When a (11-20)-oriented trigonal Mg2SeTe surface (P3m1, no. 156) (11.0 Å thick) is calculated with HISS, the IP is 6.65 eV.